Simulation summary

Y6SnSe4 in Cmcm
functional: r2SCAN+rVV10
occupation n_4p per Se atom: 4.6
selenium 4p band centre (filled states only, Fermi level at zero): -5.04 eV

LaMg3Ni2 in C2/m, monoclinic
functional: r²SCAN
occupation n_5d per La atom: 2.6
lanthanum 5d band centre (filled states only, Fermi level at zero): -1.99 eV
occupation n_4f per La atom: 0.2
lanthanum 4f band centre (filled states only, Fermi level at zero): -1.41 eV
occupation n_3d per Ni atom: 9.0
nickel 3d band centre (filled states only, Fermi level at zero): -1.70 eV

Ti2MoC3 in Pnma, orthorhombic
functional: r²SCAN
occupation n_3d per Ti atom: 2.7
titanium 3d band centre (filled states only, Fermi level at zero): -3.85 eV
occupation n_4d per Mo atom: 4.8
occupation n_2p per C atom: 3.3
carbon 2p band centre (filled states only, Fermi level at zero): -4.16 eV

CoRh4CuGa2 in P4/mmm, tetragonal
functional: r²SCAN
occupation n_3d per Co atom: 7.5
cobalt 3d band centre (filled states only, Fermi level at zero): -3.04 eV
occupation n_4d per Rh atom: 8.4
rhodium 4d band centre (filled states only, Fermi level at zero): -2.54 eV
occupation n_3d per Cu atom: 9.7
copper 3d band centre (filled states only, Fermi level at zero): -2.42 eV

Cs2PdI2Br2 in Pmm2
functional: r2SCAN+rVV10
occupation n_4p per Br atom: 5.5
mean energy of the filled bromine 4p states measured from the valence band edge: -1.90 eV

Ag3In3Ga8 in Immm
functional: r²SCAN
occupation n_4d per Ag atom: 9.7
silver 4d band centre (filled states only, Fermi level at zero): -5.39 eV
occupation n_5s per In atom: 1.3
indium 5s band centre (filled states only, Fermi level at zero): -4.28 eV
occupation n_5p per In atom: 1.5
indium 5p band centre (filled states only, Fermi level at zero): -4.05 eV

AlCrCl6 in C2, monoclinic
functional: r2SCAN+U+rVV10
occupation n_3p per Al atom: 1.6
occupation n_3d per Cr atom: 4.5
mean energy of the filled chromium 3d states measured from the valence band edge: -2.09 eV
occupation n_3p per Cl atom: 5.4
mean energy of the filled chlorine 3p states measured from the valence band edge: -2.13 eV

CaIrPtGe2 in I-4m2, tetragonal
functional: r²SCAN
occupation n_4p per Ge atom: 3.1
germanium 4p band centre (filled states only, Fermi level at zero): -4.41 eV

BaSrIrO4 in I4mm, tetragonal
functional: r²SCAN
occupation n_5p per Ba atom: 5.9
barium 5p band centre (filled states only, Fermi level at zero): -12.03 eV
occupation n_5d per Ir atom: 6.7
iridium 5d band centre (filled states only, Fermi level at zero): -3.84 eV
occupation n_2p per O atom: 5.1
oxygen 2p band centre (filled states only, Fermi level at zero): -3.72 eV

RbK2CdCl5 in Immm, orthorhombic
functional: r2SCAN+rVV10
occupation n_3p per Cl atom: 5.8
mean energy of the filled chlorine 3p states measured from the valence band edge: -1.16 eV

KPtSn3 in I4mm, tetragonal
functional: r²SCAN
occupation n_5p per Sn atom: 2.6
tin 5p band centre (filled states only, Fermi level at zero): -2.86 eV

Sc2PdAl in P4/mmm, tetragonal
functional: r²SCAN
occupation n_3d per Sc atom: 1.8
scandium 3d band centre (filled states only, Fermi level at zero): -2.06 eV
occupation n_4d per Pd atom: 9.2
palladium 4d band centre (filled states only, Fermi level at zero): -3.56 eV
occupation n_3p per Al atom: 2.6
aluminum 3p band centre (filled states only, Fermi level at zero): -2.46 eV

Y8SiBi5 in I-4, tetragonal
functional: r2SCAN+rVV10
occupation n_4d per Y atom: 2.1
yttrium 4d band centre (filled states only, Fermi level at zero): -2.30 eV
occupation n_3p per Si atom: 3.2
silicon 3p band centre (filled states only, Fermi level at zero): -2.25 eV
occupation n_6s per Bi atom: 1.6
bismuth 6s band centre (filled states only, Fermi level at zero): -11.47 eV

Ca3Ga2Ge2 in C2/m, monoclinic
functional: r²SCAN
occupation n_4p per Ge atom: 3.5
germanium 4p band centre (filled states only, Fermi level at zero): -2.16 eV

Mg2NbPd3Sb3 in Cc, monoclinic
functional: r²SCAN
occupation n_5p per Sb atom: 3.9
mean energy of the filled antimony 5p states measured from the valence band edge: -3.48 eV

RaAl2Br8 in P2/c
functional: r2SCAN+rVV10
occupation n_3p per Al atom: 1.6
occupation n_4p per Br atom: 5.5
mean energy of the filled bromine 4p states measured from the valence band edge: -1.35 eV

YZn2Ge2 in Cmcm
functional: r²SCAN
occupation n_4d per Y atom: 2.3
yttrium 4d band centre (filled states only, Fermi level at zero): -2.60 eV
occupation n_3d per Zn atom: 10
zinc 3d band centre (filled states only, Fermi level at zero): -7.99 eV
occupation n_4s per Ge atom: 1.5
germanium 4s band centre (filled states only, Fermi level at zero): -8.34 eV

AuSbSe in Pm, monoclinic
functional: r²SCAN
occupation n_4p per Se atom: 4.5
selenium 4p band centre (filled states only, Fermi level at zero): -3.77 eV

Ru5CuGa6 in Immm, orthorhombic
functional: r²SCAN
occupation n_4p per Ga atom: 2.0
gallium 4p band centre (filled states only, Fermi level at zero): -4.14 eV

TiRhIn5 in P4/mmm, tetragonal
functional: r²SCAN
occupation n_5p per In atom: 2.1
indium 5p band centre (filled states only, Fermi level at zero): -3.81 eV

C6H6BIO2 in P-1, triclinic
functional: r2SCAN+rVV10
occupation n_2p per O atom: 4.9
mean energy of the filled oxygen 2p states measured from the valence band edge: -4.85 eV
occupation n_5p per I atom: 5.0
mean energy of the filled iodine 5p states measured from the valence band edge: -1.41 eV

Nb6CoGa2 in P-62m, hexagonal
functional: r²SCAN
occupation n_4p per Ga atom: 2.3
gallium 4p band centre (filled states only, Fermi level at zero): -2.52 eV

La3Ag4Si4 in Immm, orthorhombic
functional: r²SCAN
occupation n_3p per Si atom: 3.2
silicon 3p band centre (filled states only, Fermi level at zero): -2.42 eV

Cu2HgGeTeSe3 in Cm, monoclinic
functional: r2SCAN+rVV10
occupation n_4p per Ge atom: 2.3
occupation n_5s per Te atom: 1.8
tellurium 5s band centre (filled states only, Fermi level at zero): -11.87 eV
occupation n_5p per Te atom: 4.5
tellurium 5p band centre (filled states only, Fermi level at zero): -3.32 eV
occupation n_4p per Se atom: 4.7